DFT results

SrCaAl intermetallic (P4/nmm, #129) / DFT-PBEsol / enthalpy of formation: -0.1 eV/atom
W5TaAl2 intermetallic (P-4m2, #115) / DFT-HSE06 / enthalpy of formation: -0.1 eV/atom
calcium scandium copper telluride CaScCuTe3 (Cmcm, #63) / DFT-r2SCAN / enthalpy of formation: -1.2 eV/atom
Hf2GaAl3 (R-3m) / PET-OMAD-S (machine-learned potential) / enthalpy of formation: -0.5 eV/atom
LuTiAl6 intermetallic (P4/mmm, #123) / SCAN (remark: doubtful: it includes the strain energy of another functional's geometry) / enthalpy of formation: -0.4 eV/atom
manganese zinc germanide MnZnGe (P4/nmm, #129) / DFT (LDA) (remark: not the ground state; doubtful: it includes the strain energy of another functional's geometry) / enthalpy of formation: 0.1 eV/atom
tantalum hemicarbide (P-31m, #162) / DFT (LDA) (remark: doubtful: it includes the strain energy of another functional's geometry) / enthalpy of formation: -0.6 eV/atom; vs measured: Ta2C (P-3m1): formation enthalpy = -51 kcal/mol (298 K)
Ti4GePN2 (P-6m2, #187) / WC / enthalpy of formation: -1.5 eV/atom
Sc2B3N5 (Imm2, #44) / MACE-MPA-0 (machine-learned potential) / enthalpy of formation: -1.1 eV/atom
silver calcium strontium chloride Ag2CaSrCl6 (R3, #146) / DFT-r2SCAN / enthalpy of formation: -1.9 eV/atom
magnesium titanium nitride MgTiN2 (R-3m, #166) / MACE-MPA-0 (machine-learned potential) / enthalpy of formation: -1.4 eV/atom
calcium lutetium gallium silicide CaLuGaSi (Amm2, #38) / SCAN (remark: doubtful: it includes the strain energy of another functional's geometry) / enthalpy of formation: -0.6 eV/atom
strontium thallium tantalum oxide Sr2TlTaO6 (C2/m, #12) / DFT-PBEsol / enthalpy of formation: -2.5 eV/atom
BaSr3S4 (P4/mmm) / SevenNet-l3i5 (machine-learned potential) / enthalpy of formation: -2.1 eV/atom
Ta4Nb2Mo3W3 intermetallic (I4/mmm, #139) / r2SCAN+SOC (remark: doubtful: it includes the strain energy of another functional's geometry) / enthalpy of formation: -0.1 eV/atom
Mg3Au2In intermetallic (P4/mmm, #123) / SG4 / enthalpy of formation: -0.4 eV/atom
barium lanthanum aluminum oxide BaLaAl2O6 (Fm-3m, #225) / SevenNet-l3i5 (machine-learned potential) / enthalpy of formation: -2.9 eV/atom
Mg3ZnSe4 (Cm) / DFT-r2SCAN / enthalpy of formation: -1.3 eV/atom
Ba2Zn2SiIn (P-6m2) / DFT-HSE06 / enthalpy of formation: -0.4 eV/atom
TaRh intermetallic (P4/mmm, #123) / OFR2 / enthalpy of formation: -0.5 eV/atom
NaSrSeCl (R3m, #160) / DFT-r2SCAN / enthalpy of formation: -2.1 eV/atom
YScIn2N4 (P4mm) / rSCAN (remark: doubtful: it includes the strain energy of another functional's geometry) / enthalpy of formation: -1.0 eV/atom
MgCu2SnTe3Se (Cm, #8) / SCAN (remark: doubtful: it includes the strain energy of another functional's geometry) / enthalpy of formation: -0.4 eV/atom
BeZn5SSe5 (Pm, #6) / MACE-MPA-0+D3(BJ) (machine-learned potential) / enthalpy of formation: -0.7 eV/atom